Calculated properties

We ran CHGNet 0.3.0+D3(BJ) (machine-learned potential) on Cd2SeTe (P-4m2) (+2% uniaxial strain along [100]) and found that its lowest optical phonon at the zone centre (negative if imaginary) is 12.54 cm⁻¹. When RuWMoO₈ (Cm, no. 8) is calculated with MACE-MPA-0 (machine-learned potential), the lowest optical phonon at the zone centre (negative if imaginary) is -249.5 cm⁻¹. When carbon dioxide (Pbcn, no. 60) (under an applied pressure of 4 GPa) is calculated with vdW-DF3-opt2, the lowest optical phonon at the zone centre (negative if imaginary) is -42.03 cm⁻¹. When C34H20F4O2 (P-1) (at 3 GPa) is calculated with r²SCAN+D3(BJ), the lowest optical phonon at the zone centre (negative if imaginary) is 69.58 cm⁻¹.